DFT results

| Compound | Space group | Method | Result |
|---|---|---|---|
| FeTaTe3 | P21/m | r2SCAN+rVV10 | elastic stiffness C46 -4.6 GPa |
| BaSi(AsO4)2 | C2/m | DFT-r2SCAN | mean Bader effective charge Q_B of Ba 1.70 e; mean Bader effective charge Q_B of Si 3.36 e; mean Bader effective charge Q_B of As 2.87 e; mean Bader effective charge Q_B of O -1.35 e |